First-principles data

HSE06 run on an interstitial O2 molecule in amorphous Ga-Zn oxide (Ga:Zn = 5:1) (remark: a learned potential made the glass; not checked against measurements, and a related check on crystals missed) finished: SD of ε(0/-2) over sites next to voids = 0.11 eV, SD of ε(0/-1) over sites next to voids = 0.23 eV, SD of ε(-1/-2) over sites next to voids = 0.15 eV